At the r2SCAN+SOC level, Ag₂O₇Te₂ [Imma] shows a D(E) averaged from about 0.4 eV below to about 0.4 eV above EF of 0.309 states/eV per atom.

At the DFT-PBEsol level, Mg₂Pt₅Sb [Pbam] shows a D(E) averaged from about 0.4 eV below to about 0.4 eV above EF of 0.364 states/eV per atom.

According to r2SCAN+SOC, a Mo-on-Pt substitution (MoPt) in L12 Cu₃Pt (1 in every 8 substituted) has a D(E) averaged from about 0.4 eV below to about 0.4 eV above EF of 0.513 states/eV per atom.

At the hybrid DFT (HSE06) level, a neutral vacant In site (VIn) (site 2 of 2) in C₂In₃La₉ [P-3m1] (28-atom supercell) shows a D(E) averaged from about 0.4 eV below to about 0.4 eV above EF of 0.684 states/eV per atom.

At the DFT-PBEsol level, a neutral Ga interstitial (Gaᵢ) in Ga₁₂TiY₃ [P4/mmm] (32-atom supercell) shows a D(E) averaged from about 0.4 eV below to about 0.4 eV above EF of 0.399 states/eV per atom.

At the DFT (r2SCAN) level, an Al-on-In substitution (AlIn) in HfInPd₂ [P4/mmm] (biaxially strained by +1.6% in the ordered crystal's own (001) plane, 1 out of 8) shows a D(E) averaged from about 0.4 eV below to about 0.4 eV above EF of 0.473 states/eV per atom.

At the DFT (r2SCAN) level, a Ru-on-Al substitution (RuAl) in β1-AlCu₃ [Fm-3m] (1 in every 8 substituted) shows a D(E) averaged from about 0.4 eV below to about 0.4 eV above EF of 0.333 states/eV per atom.

According to hybrid DFT (HSE06), F substituting for O (site 1 of 3) in RuO2 [C2/m] (1 in 24) has a D(E) averaged from about 0.4 eV below to about 0.4 eV above EF of 0.236 states/eV per atom.

At the r2SCAN+SOC level, a Se-on-S substitution (Se(S)) in CSV₂ [R-3m] (1 in every 7 substituted) shows a D(E) averaged from about 0.4 eV below to about 0.4 eV above EF of 0.664 states/eV per atom.

At the TASK level, Al₃Cu₂Ir [P4/mmm] shows a D(E) averaged from about 0.4 eV below to about 0.4 eV above EF of 0.273 states/eV per atom.

According to HISS, a neutral Y interstitial in Y6Au5Sn [Cmmm] (36-atom cell) has a D(E) averaged from about 0.4 eV below to about 0.4 eV above EF of 0.472 states/eV per atom.

According to DFT (r2SCAN), a neutral vacant Ga site (VGa) in GaNSc₂Zr [P4/mmm] (40-atom supercell) has a D(E) averaged from about 0.4 eV below to about 0.4 eV above EF of 0.550 states/eV per atom.

At the r2SCAN+SOC level, a Mg-on-In substitution (MgIn) (6-fold site) in In₃Pt₂ [P-3m1] (1 in every 18 substituted) shows a D(E) averaged from about 0.4 eV below to about 0.4 eV above EF of 0.228 states/eV per atom.

According to DFT (r2SCAN), Au₄RuSc₅ [P4/mmm] has a D(E) averaged from about 0.4 eV below to about 0.4 eV above EF of 0.625 states/eV per atom.

According to hybrid DFT (HSE06), Al₃Nb₂Rh [P6₃/mmc] (remark: doubtful: the average over energy may be far from the value at the Fermi level itself, and can even change the other way) has a D(E) averaged from about 0.4 eV below to about 0.4 eV above EF of 0.453 states/eV per atom.

According to DFT-PBEsol, a neutral vacant vanadium site (Va(V)) (site 2 of 4) in Ta₃TiV₈ [P3m1] (36-atom supercell) has a D(E) averaged from about 0.4 eV below to about 0.4 eV above EF of 1.187 states/eV per atom.